First-principles data

According to r2SCAN+rVV10, the reaction O-H* + AlMe2(OiPr) → O-AlMe(OiPr)* + CH4 (AlMe2(OiPr) = isopropoxodimethylaluminium) at a full inhibitor layer of (dimethylamino)trimethylsilane (bound by SiMe3(NMe2) + H* → SiC3H9* + C2H7N; 2.8 per nm²), less one molecule per cell, on amorphous SiO2 with 4.1×10¹⁴ OH/cm² (in-plane cell area 1.45 nm²) (remark: not checked against measurements; one patch of a glass that a learned potential made; the separated products may be too high; the slab has a lower form) has a ΔEr for non-interacting reactants going to non-interacting products of -2.03 eV. According to RPBE//rev-vdW-DF2, the reaction CH3C(O)CC(CH3)O* → CH3C(C)O* + CH3CO* on Ir(111) (remark: not checked against measurements) has a reaction energy for separately adsorbed reactants and products of -0.48 eV. According to r2SCAN+rVV10, the reaction O-H* + HfCp(NMe2)3 → O-Hf(C5H5)(NMe2)2* + HNMe2 (HfCp(NMe2)3 = (cyclopentadienyl)tris(dimethylamido)hafnium) at a full inhibitor layer of acetylacetone (enol) (bound by Hacac + OH* → C5H7O2* + H2O; 3.3 per nm²) on amorphous HfO2 with 6.7×10¹⁴ OH/cm² (in-plane cell area 1.19 nm²) (remark: not checked against measurements; a surface atom is drawn up, over an unknown barrier; one patch of a glass that a learned potential made) has a reaction energy from the separated reactants to the adsorbed products of 0.68 eV and a ΔEr for non-interacting reactants going to non-interacting products of 0.84 eV. At the RPBE//rev-vdW-DF2 level, the reaction CCN* → CN* + C* on Si-terminated Mo3Si(110) (remark: not checked against measurements) shows a reaction energy for separately adsorbed reactants and products of 1.03 eV. According to RPBE//rev-vdW-DF2, the surface reaction cyclo[CCH(O)CCHCHCH](a) → CCHCHCHCCHO(a) on the Mo(111) facet (remark: not checked against measurements) has a reaction energy for separately adsorbed reactants and products of -0.37 eV. According to optB88-vdW//rev-vdW-DF2, CH3NCH2CHN(CH2)CH3(a) → CH3NCH2CH(a) + CH3NCH2(a), NiSi(111), Ni/Si termination (remark: not checked against measurements) has a reaction energy for separately adsorbed reactants and products of -1.43 eV. According to optB88-vdW//rev-vdW-DF2, the elementary step HCOOH* + * → COOH* + H* on Co(0001) (remark: not checked against measurements) has a reaction energy for separately adsorbed reactants and products of -0.35 eV. According to rev-vdW-DF2//r2SCAN+rVV10, the reaction As (second layer) + Ge (top layer) → As (top layer) + Ge (second layer) (direct exchange between the top two layers; the two bonded atoms swap places directly, with no adatom or vacancy to help) on clean Ge(001)-2×1 (2.56 nm² cell) (remark: not checked against measurements) has an energy change of the reaction of -0.35 eV. According to r2SCAN+rVV10//rev-vdW-DF2, splitting of Ru(CO)4* into co-products Ru(CO)3* and CO* on the (0001) face of ruthenium (remark: this method puts whole depositions too far uphill) has a reaction energy for separately adsorbed reactants and products of -0.46 eV. According to r2SCAN+rVV10//rev-vdW-DF2, SiCl2F* → SiClF* + Cl* on the Si-terminated tetragonal WSi2(112) surface (remark: not checked against measurements) has a reaction energy for separately adsorbed reactants and products of -0.38 eV. According to rev-vdW-DF2//r2SCAN+rVV10, the reaction O-[C3H9Si]* + MoCl5 → O-MoCl4* + [C3H9Si]Cl at a full inhibitor layer of (dimethylamino)trimethylsilane (bound by SiMe3(NMe2) + H* → SiC3H9* + C2H7N; 2.0 per nm²) on β-Si3N4(0001) surface terminated with 6.0 OH nm⁻² and 6.0 NH nm⁻² (in-plane cell area 1.50 nm²) (remark: not checked against measurements; the separated products may be too high; the slab has a lower form) has a ΔEr for non-interacting reactants going to non-interacting products of 0.32 eV. At the RPBE//r2SCAN+rVV10 level, the etch step *Ti + *Cl → TiCl(g) (the Ti is an adatom, and takes Cl from the terrace) on Ti(0001) with 0.8×10¹⁴ Cl/cm² on its terrace (1.19 nm² slab cell) (remark: not checked against measurements; its electronic state is in doubt; r2SCAN+rVV10's magnetism here may be an artefact) shows a ΔE_rxn before desorption of the products of 0.08 eV.